Calculated properties

RPBE//r2SCAN+rVV10 gives the reaction Hf(CO)* + CO(g) → Hf(CO)2* at a top Hf atom (originally bonded to 6 F) on HfOF₂ in the amorphous phase (1.39 nm² cell) (remark: not checked against measurements; a state may be metastable; one site of one small amorphous model) a reaction energy of the ligand's uptake of -0.27 eV.
rev-vdW-DF2//r2SCAN+rVV10 predicts that the reaction InCl3* + CO(g) → InCl3(CO)* at a top In atom (originally bonded to 5 O) on clean bixbyite In₂O₃(111) (1.78 nm² cell) (remark: not checked against measurements; a state may be metastable; the last uptake includes an O atom's return to its site) has a reaction energy of the ligand's uptake of -0.04 eV.
rev-vdW-DF2//r2SCAN+rVV10 predicts that the reaction Al* + F* + SiI4(g) → AlI* + SiFI3(g) at a top Al atom (originally bonded to 5 F) on α-AlF₃(112̄0) (1.39 nm² cell) (remark: not checked against measurements) has a reaction energy of the ligand's uptake of -0.12 eV.
rev-vdW-DF2//r2SCAN+rVV10 gives the reaction Hf(tfac)2* + F* + Htfac(g) → Hf(tfac)3* + HF(g) (tfac = trifluoroacetylacetonate) at a top Hf atom (originally bonded to 6 F) on HfF₄(100) (1.52 nm² cell) (remark: not checked against measurements; a state may be metastable; crowded by its periodic images) a reaction energy of the ligand's uptake of 0.31 eV.
RPBE//r2SCAN+rVV10 gives the reaction Zr(acnac)2* + F* + Hacnac(g) → Zr(acnac)3* + HF(g) (acnac = 4-iminopent-2-en-2-olate) at a top Zr atom (originally bonded to 6 F; already out on the surface, 6.4 Å from its lattice site) on m-ZrO₂(1̄11) fluorinated to 18.0 F per nm² (in a rebuilt form of the surface, 1.33 nm² cell) (remark: not checked against measurements; crowded by its periodic images; includes a rearrangement of the surface; the last uptake includes an O atom's return to its site; the surface has many rebuilt forms, and lower ones may exist; the surface is metastable, as it has a lower form) a reaction energy of the ligand's uptake of 1.91 eV.
HSE06-D3(BJ)//r2SCAN+rVV10 gives the reaction Zr(NH2)* + F* + NH3(g) → Zr(NH2)2* + HF(g) at the added Zr atom (originally bonded to 6 F) on β-phase ZrF₄(100) with a single added ZrF₄ unit (1.54 nm² cell) (remark: not checked against measurements; a state may be metastable) a reaction energy of the ligand's uptake of 0.69 eV.
HSE06-D3(BJ)//r2SCAN+rVV10 predicts that the reaction La* + Cl* + Hdmae(g) → La(dmae)* + HCl(g) (dmae = 2-dimethylaminoethoxide) at a top La atom (originally bonded to 8 Cl) on LaCl₃(101̄0) (1.96 nm² cell) (remark: not checked against measurements) has a reaction energy of the ligand's uptake of -0.23 eV.
RPBE//r2SCAN+rVV10 predicts that the reaction Pb(PMe3)* + PMe3(g) → Pb(PMe3)2* at a top Pb atom (originally bonded to 7 F) on β-phase PbF₂(111) (1.35 nm² cell) (remark: not checked against measurements; a state may be metastable; crowded by its periodic images) has a reaction energy of the ligand's uptake of 1.24 eV.
r2SCAN+rVV10 gives the reaction Sn(OH)* + F* + H2O(g) → Sn(OH)2* + HF(g) at a top Sn atom (originally bonded to 6 F) on SnF₄(001) (1.65 nm² cell) (remark: not checked against measurements) a reaction energy of the ligand's uptake of -0.11 eV.
rev-vdW-DF2//r2SCAN+rVV10 gives the reaction Ti(NMe2)3* + F* + Ga(NMe2)3(g) → Ti(NMe2)4* + GaF(NMe2)2(g) at a top Ti atom (originally bonded to 4 O and 2 F) on anatase TiO₂(101) covered with 10.3 F per nm² (1.16 nm² cell) (remark: not checked against measurements; a state may be metastable) a reaction energy of the ligand's uptake of 1.26 eV.
HSE06-D3(BJ)//r2SCAN+rVV10 gives the reaction Cr* + F* + Al(CH3)3(g) → Cr(CH3)* + AlF(CH3)2(g) at a top Cr atom (originally bonded to 5 F) on CrF₃(011̄2) slab at its fivefold-coordinated site (1.27 nm² cell) (remark: not checked against measurements) a reaction energy of the ligand's uptake of -0.13 eV.
rev-vdW-DF2//r2SCAN+rVV10 predicts that the reaction AlCl3(THF)* + THF(g) → AlCl3(THF)2* at a top Al atom (originally bonded to 3 O) on unmodified α-Al₂O₃(0001) surface (1.37 nm² cell) (remark: not checked against measurements; a state may be metastable; crowded by its periodic images) has a reaction energy of the ligand's uptake of -0.83 eV.
r2SCAN+rVV10 gives the reaction Ga(acac)* + Cl* + Hacac(g) → Ga(acac)2* + HCl(g) at a top Ga atom (originally bonded to 3 N and 2 Cl) on GaN(0001) at θ(Cl) = 0.75 ML with respect to top-layer Ga (1.05 nm² cell) (remark: not checked against measurements; a state may be metastable; the polar slab has an unscreened field) a reaction energy of the ligand's uptake of 2.65 eV.
rev-vdW-DF2//r2SCAN+rVV10 predicts that the reaction Ga* + N2H4(g) → Ga(N2H4)* at a top Ga atom (originally bonded to 5 F) on GaF₃(011̄2) slab at its fivefold-coordinated site (2.01 nm² cell) (remark: not checked against measurements) has a reaction energy of the ligand's uptake of -2.38 eV.
RPBE//r2SCAN+rVV10 gives the reaction Si* + Htfac(g) → Si(tfac)* + H* (on O) (tfac = trifluoroacetylacetonate) at a top Si atom (originally bonded to 4 O) on amorphous SiO2 with 1.4 free OH per nm² (1.45 nm² cell) (remark: not checked against measurements; one patch of a glass that a learned potential made; the site is in a strained three-membered ring; the surface is metastable, as it has a lower form) a reaction energy of the ligand's uptake of -0.27 eV.
ωB97M-V//r2SCAN+rVV10 predicts that the reaction Cu* + Cl* + H2(g) → CuH* + HCl(g) at a top Cu atom (originally bonded to 3 Cl) on CuCl(110) (1.60 nm² cell) (remark: not checked against measurements; the whole slab distorted, so it may not be the real surface) has a reaction energy of the ligand's uptake of 0.47 eV.
ωB97M-V//r2SCAN+rVV10 predicts that the reaction Sc(C2H5)2* + F* + Zn(C2H5)2(g) → Sc(C2H5)3* + ZnF(C2H5)(g) at a top Sc atom (originally bonded to 5 F) on ScF₃(100) slab at its fivefold-coordinated site (1.62 nm² cell) (remark: not checked against measurements; includes a rearrangement of the surface) has a reaction energy of the ligand's uptake of 1.94 eV.